DFT results

## Li2CoMn3O8 (R3m), +1% biaxial strain in the (0001) plane
GGA-PBEsol results
mean atomic volume: 10 A^3/atom

## As2GaAl2N5 (#160)
LDA results
mean atomic volume: 13 A^3/atom